Calculated properties

PBEsol run on Ta3W3B4 [Cm, #8], nitrogen-for-boron substitution (site 1 of 3), 1/12 substitution finished: average DOS within approximately ±0.4 eV of the Fermi level = 0.353 states/eV per atom
LDA run on YIrAl4Si2 [P4/mmm, #123] finished: average DOS within approximately ±0.4 eV of the Fermi level = 0.320 states/eV per atom
GAM run on Ca3AlO [Pm-3m], Fe substituting for Al, 25% Fe finished: average DOS within approximately ±0.4 eV of the Fermi level = 0.690 states/eV per atom, spin polarization ratio near the Fermi energy = -38.28 %, total magnetization of the cell = 1.638 μB, maximum local spin moment = 3.091 μB
PBEsol run on Sc2FePd [P4/mmm, #123] finished: average DOS within approximately ±0.4 eV of the Fermi level = 0.511 states/eV per atom